Simulation summary

Within r²SCAN+rVV10, the antipolar Pbca phase of Hf0.5Zr0.5O2 with 12.5% cation-site Y and 6.25% anion-site F substitution (fully relaxed, single Hf14Zr14Y4O60F4 SQS) is found to have a cell volume normalized per cation site of 34.09 Å³. Within PBE0-D3(BJ)//ωB97X-D3(BJ), the gas-phase ion-pair formation e⁻ + MnCp(CO)(N2) → MnCp(CO)⁻ + N2⁺ + e⁻ (remark: not checked against measurements; a ground state's spin is unsure) is found to have an E_th (thermochemical, 0 K) of 15.36 eV. gaseous Ir(OOH)Cl2 was studied in PBE0-D3(BJ)//ωB97X-D3(BJ) (remark: a ground state's spin is unsure; strong spin-orbit coupling is left out), where its singlet energy relative to the triplet equals -6.2 kJ/mol. Within r²SCAN+rVV10, 4.0 nm⁻² HCl adsorbed on β-Si3N4(0001) with 6.0 nm⁻² OH and 6.0 nm⁻² NH (cell area 1.50 nm²) (remark: a rebuilt layer, which a real surface needn't reach; the starting surface has a lower form) is found to have an average Bader charge, before surface modification, on surface Si atoms that receive 1 added Cl of 3.22 e, an average Bader charge on surface Si atoms with 1 added Cl, after surface modification of 3.18 e, an average initial length of the Si–N back bonds left unbroken by the modification, for surface Si atoms that bond to 1 added Cl of 1.735 Å and an average length of the unbroken Si–N back bonds after surface modification, for surface Si atoms with 1 added Cl attached of 1.720 Å. An H atom (of a hydroxyl; nearest O at 0.973 and 1.99 Å; its O has Ga at 1.85 Å (which has 4 O), In at 2.25 Å (4 O)) at interstitial H (charge -1; as a hydroxyl; nearest metals Ga at 2.5 Å, Ga at 2.6 Å, In at 2.7 Å, In at 3.2 Å and Ga at 3.2 Å) in amorphous In-Ga-O with In:Ga = 1:2 was studied in LAK on r²SCAN geometries (remark: such values missed their lab check, which had only other elements; a learned potential made the glass; metals trap two of the electrons, and in HSE06 such forms are almost never as stable as charge +1), where its ²H C_Q equals 0.272 MHz and its EFG tensor asymmetry equals 0.05. Within rev-vdW-DF2//r²SCAN+rVV10, the etch step *TiF3 + *F → TiF4(g) (the Ti is an adatom, and takes F from the terrace) on Ti(0001) whose terrace holds 7.6 F atoms per nm² (cell area 1.19 nm²) (remark: not checked against measurements; its electronic state is in doubt; r2SCAN+rVV10's magnetism here may be an artefact) is found to have a reaction energy to the separated products of 3.86 eV, a reaction energy with the products still adsorbed of 0.41 eV and a product desorption energy of 3.45 eV. Within r2SCAN meta-GGA, Br_O in bixbyite scandium oxide is found to have a shortest Br–O bond length, q = +5 of 1.75 Å, a magnitude of the Br displacement from its lattice site for defect charge +5 of 1.81 Å, a shortest Br–O bond length, q = +2 of 2.35 Å, a magnitude of the Br displacement from its lattice site for defect charge +2 of 0.54 Å, a shortest Br–Sc bond length, q = 0 of 2.42 Å and a magnitude of the Br displacement from its lattice site for defect charge 0 of 0.37 Å. Within HSE06 hybrid DFT, an Al vacancy in the interfacial region of pseudomorphic Al0.5Ga0.5N on GaN(0001) (in Al0.5Ga0.5N, 3.5 Å from interface 2 (GaN (000-1), N face, against Al0.5Ga0.5N), 4 N neighbours) (remark: one site in one model) is found to have a net spin moment, q = -3 of 0.00 Bohr magnetons and a shortest N-N distance across the vacancy in charge state -3 of 3.55 Å. Within r²SCAN+rVV10, the ligand transfer F* + Ga(NMe2)3 → NMe2* + GaF(NMe2)2, which hands NMe2 to a top Al atom (originally bonded to 5 F) on surface site with coordination number 5 on α-AlF3(01-12) (cell area 1.92 nm²) (remark: the saddle may be that of another motion) is found to have a Bader charge of the reacting Al atom at the transition state of 2.63 e, a Bader charge of the reacting F atom at the transition state of -0.81 e, a Bader charge of the reacting Ga atom at the transition state of 1.73 e and a Bader charge of the reacting N atom at the transition state of -1.40 e. Within r²SCAN+rVV10//rev-vdW-DF2, CH3 adsorbed on Al/Rh-terminated RhAl(110) precovered with 8.9 C per nm² (1.01 nm² cell) (remark: the same calculation in rev-vdW-DF2 missed its lab check on clean surfaces; the surface itself rearranges; the layer rearranges into a lower form than its reference; the layer has a lower arrangement that the search missed; may include a further rebuilding of the surface; the layer is metastable) is found to have an adsorption energy ΔE_ads (exothermic negative) of -2.72 eV. The (F_O–Y_Ge) defect complex in alpha-quartz germanium dioxide (charge +1, spin 1/2, about C1 symmetry, nucleus: O with 1 Ge at 1.71 Å and 1 Y at 2.05 Å, 2.85 Å from the atom with the most spin) was studied in HSE06 hybrid DFT, where its net p-electron spin within the atom's projector augmented-wave sphere equals 0.030 electrons. Within DFT-LDA, (Zn, Si)-codoped Al0.67Sc0.33N in the rocksalt structure (4.17% and 4.17% of cation sites, respectively) (fully relaxed, single Al28Sc16Si2Zn2N48 SQS) (remark: not checked against measurements) is found to have a cell parameter a of 4.179 Å.